Calculated properties

Task: estimate the PBEsol result for Si: silicon with 1 H added and 2 Si removed, in charge state −1, structure 755d81.
Answer: energy relative to the initial configuration -1.20 eV

Q: What does DFT-r2SCAN give for HfO2: polar orthorhombic HfO2 with 1 C and 1 La added, and 1 Hf and 2 O removed, in charge state +1, structure 758e4f?
A: The energy relative to the initial configuration is -0.75 eV.